{"formula": "bare cubic TaN(100), distorted", "case": "full inhibitor layer of ethanol (bound by EtOH → C2H5O* + ½ H2), 1.54 nm² cell, 7.8 molecules per nm²", "xc": "optB88-vdW//r2SCAN+rVV10", "remark": "r2SCAN+rVV10 missed its lab check on layers' densities and losses; its electronic state is in doubt", "total reaction energy of the layer divided by its number of molecules [eV]": -1.89}
{"formula": "OH/H-terminated Si0.5Ge0.5(100) (Si-OH and Ge-H on every dimer, alternating from side to side along the row)", "case": "full inhibitor layer of aniline (bound by aniline → C6H6N* + H*, opening a bond of the surface), in-plane cell area 1.22 nm², areal density of 3.3 molecules/nm²", "xc": "r2SCAN+rVV10", "remark": "this method missed its lab check on layers' densities and losses; this layer may not form", "total reaction energy of the layer divided by its number of molecules [eV]": -0.63}
{"formula": "TiN(111) capped by 1 ML O in the next-layer N positions, with one in three O bearing H", "case": "full inhibitor layer of 3-hexyne (bound by hexyne + H* → C6H11*), in-plane cell area 1.62 nm², areal density of 3.1 molecules/nm²", "xc": "RPBE//r2SCAN+rVV10", "remark": "r2SCAN+rVV10 missed its lab check on layers' densities and losses", "total reaction energy of the layer divided by its number of molecules [eV]": 0.15}
{"formula": "pristine W(110)", "case": "full inhibitor layer of (tert-butyl)(dimethylamino)dimethylsilane (bound by SiMe2(tBu)(NMe2) → SiC8H20N* + ½ H2), in-plane cell area 1.48 nm², areal density of 2.0 molecules/nm²", "xc": "r2SCAN+rVV10", "remark": "this method missed its lab check on layers' densities and losses; its electronic state is in doubt", "total reaction energy of the layer divided by its number of molecules [eV]": -1.40}
{"formula": "pristine Ru(0001)", "case": "full inhibitor layer of benzenethiol (bound by PhSH → C6H5S* + ½ H2), in-plane cell area 1.57 nm², areal density of 1.9 molecules/nm²", "xc": "RPBE//r2SCAN+rVV10", "remark": "r2SCAN+rVV10 missed its lab check on layers' densities and losses", "total reaction energy of the layer divided by its number of molecules [eV]": -1.72}
{"formula": "amorphous HfO2 surface bearing 6.7 OH groups per nm²", "case": "full inhibitor layer of dichlorodimethylsilane (bound by SiMe2Cl2 + H* → SiC2H6Cl* + HCl), in-plane cell area 1.19 nm², areal density of 3.3 molecules/nm²", "xc": "r2SCAN+rVV10", "remark": "this method missed its lab check on layers' densities and losses; one patch of a glass that a learned potential made", "total reaction energy of the layer divided by its number of molecules [eV]": -0.35}
{"formula": "clean CoSi2(111) terminated by a Si-Co-Si trilayer", "case": "full inhibitor layer of aniline (bound by aniline → C6H6N* + H*), in-plane cell area 1.10 nm², areal density of 3.6 molecules/nm²", "xc": "rev-vdW-DF2//r2SCAN+rVV10", "remark": "r2SCAN+rVV10 missed its lab check on layers' densities and losses", "total reaction energy of the layer divided by its number of molecules [eV]": -1.32}
{"formula": "bare Mo(110)", "case": "full inhibitor layer of pinacolborane (bound by HBpin → BC6H12O2* + ½ H2), 1.54 nm² cell, 2.6 molecules per nm²", "xc": "optB88-vdW//r2SCAN+rVV10", "remark": "r2SCAN+rVV10 missed its lab check on layers' densities and losses", "total reaction energy of the layer divided by its number of molecules [eV]": -1.53}